hexagonal NdAlBi2 (space group P6/mmm) | r2SCAN+rVV10 | formation energy: -0.55 eV per atom
trigonal ScZrTa2Fe8 (space group P3m1) | r2SCAN meta-GGA | formation energy: -0.12 eV per atom